TaFe6Al (space group P4/mmm, #123) by LAK => electronic density of states near the Fermi level (within about 0.2 eV) 0.577 states/eV per atom, electron spin polarization in an energy window around EF -22.38 %, maximum site-projected spin moment 2.494 μB
Ti3Mo2Al (space group P4/mmm, #123), under 4 GPa by DFT-r2SCAN => electronic density of states near the Fermi level (within about 0.2 eV) 0.946 states/eV per atom
UNi2Al3 (space group P6/mmm) by DFT-r2SCAN (remark: not the ground state) => electronic density of states near the Fermi level (within about 0.2 eV) 0.680 states/eV per atom, electron spin polarization in an energy window around EF 41.69 %, maximum site-projected spin moment 2.264 μB
C15 TaCo2 (space group Fd-3m, #227) by LDA (VWN) => electronic density of states near the Fermi level (within about 0.2 eV) 1.501 states/eV per atom, electron spin polarization in an energy window around EF -15.97 %, maximum site-projected spin moment 0.312 μB
Ag5Li3 (space group P4/mmm, #123), under 3 GPa by DFT-HSE06 => electronic density of states near the Fermi level (within about 0.2 eV) 0.268 states/eV per atom
TaV2Ge2 (space group P4/mbm, #127), -1% [100] uniaxial strain by LAK => electronic density of states near the Fermi level (within about 0.2 eV) 0.644 states/eV per atom, strain energy Es -1.975 meV/atom, uniaxial tensile stress (negative in compression) 0.399 GPa
ZrPd2In5 (space group I4/mmm) by DFT-PBEsol => electronic density of states near the Fermi level (within about 0.2 eV) 0.271 states/eV per atom
NbW2Pt2Al4 (space group C222, #21), under 8 GPa by DFT (LDA) (remark: doubtful: the average over energy may be far from the value at the Fermi level itself, and can even change the other way) => electronic density of states near the Fermi level (within about 0.2 eV) 0.690 states/eV per atom
Ti3Sn (space group Cmcm), at 8 GPa by DFT-r2SCAN => electronic density of states near the Fermi level (within about 0.2 eV) 0.806 states/eV per atom
AgCu8 (space group R-3) by DFT-r2SCAN => electronic density of states near the Fermi level (within about 0.2 eV) 0.286 states/eV per atom, energy relative to the I4/mmm phase 11.73 meV/atom
Hf6Al2O (space group P-3m1, #164) by DFT-PBEsol => electronic density of states near the Fermi level (within about 0.2 eV) 0.936 states/eV per atom
L12 PtNi3, biaxial ε∥ = +1%, (111) plane by DFT-r2SCAN => electronic density of states near the Fermi level (within about 0.2 eV) 1.193 states/eV per atom, average vF 3.017 10⁵ m/s, electron spin polarization in an energy window around EF -74.52 %, maximum site-projected spin moment 0.923 μB